Task: estimate the DFT (r2SCAN) result for TiNiGa (space group P6̄2m, No. 189).
Answer: Ni–Ga nearest-neighbor distance 2.41 Å and Ti–Ni nearest-neighbor distance 2.59 Å

Task: estimate the r²SCAN+rVV10 result for Ba₃Al₂Bi₄ (space group C2/c, No. 15).
Answer: Al–Bi nearest-neighbor distance 2.78 Å and Ba–Bi nearest-neighbor distance 3.49 Å

Q: What does DFT (r2SCAN) give for CaAgZn (space group Imm2, No. 44)?
A: The Ag–Zn nearest-neighbor distance is 2.65 Å, the Ca–Zn nearest-neighbor distance is 3.14 Å and the Ca–Ag nearest-neighbor distance is 3.16 Å.

Task: estimate the DFT (r2SCAN) result for MnFe₆Al₅ (space group Cmmm, No. 65).
Answer: Fe–Al nearest-neighbor distance 2.51 Å and Mn–Fe nearest-neighbor distance 2.52 Å

Task: estimate the r²SCAN+rVV10 result for SrLa₃Te₄ (space group Cmmm, No. 65).
Answer: La–Te nearest-neighbor distance 3.24 Å and Sr–Te nearest-neighbor distance 3.25 Å

Q: What does r²SCAN+U give for Ca₃CoNb₂O₉ (space group P2₁/c, No. 14)?
A: The Nb–O nearest-neighbor distance is 1.91 Å, the Co–O nearest-neighbor distance is 2.09 Å and the Ca–O nearest-neighbor distance is 2.33 Å.

Q: What does r²SCAN+rVV10 give for P2Se (space group P21/m)?
A: The shortest P–P bond length is 2.25 Å and the P–Se nearest-neighbor distance is 2.32 Å.

Task: estimate the DFT (r2SCAN) result for Sc₆Ni₅ (space group Immm, No. 71).
Answer: Sc–Ni nearest-neighbor distance 2.64 Å

Q: What does DFT (r2SCAN) give for CrRh₂Pt₈ (space group C2/m, No. 12)?
A: The shortest Pt–Pt bond length is 2.72 Å, the Cr–Pt nearest-neighbor distance is 2.73 Å and the Rh–Pt nearest-neighbor distance is 2.73 Å.

Q: What does DFT (r2SCAN) give for CaNb₂S₄ (space group Pbcm, No. 57)?
A: The Nb–S nearest-neighbor distance is 2.46 Å and the Ca–S nearest-neighbor distance is 2.72 Å.

Task: estimate the DFT (r2SCAN) result for Cs₂Li₂CeO₄ (space group C2/m, No. 12).
Answer: Li–O nearest-neighbor distance 2.00 Å, Ce–O nearest-neighbor distance 2.24 Å and Cs–O nearest-neighbor distance 3.06 Å

Task: estimate the DFT (r2SCAN) result for Sr₃In₃Sn (space group C2/m, No. 12).
Answer: shortest In–In bond length 2.98 Å, In–Sn nearest-neighbor distance 2.99 Å and Sr–In nearest-neighbor distance 3.48 Å